{"formula": "cubic Sm2Mn2O7", "sg": "Fd-3m", "xc": "DFT (r2SCAN)", "remark": "4f moments left out", "maximum local magnetic moment [μ_B]": 2.61, "saturation magnetization [T]": 0.55, "magnetic energy difference ΔE = E_other − E_FM (lowest-energy other order) [meV per magnetic atom]": 1}
{"formula": "CrB-type YGe", "xc": "r2SCAN+rVV10", "volumetric mass density [g cm⁻³]": 5.96, "energy relative to competing phases [meV/atom]": -39, "cohesive energy [eV/atom]": 5.21, "density of states at the Fermi level [per eV per atom]": 0.44}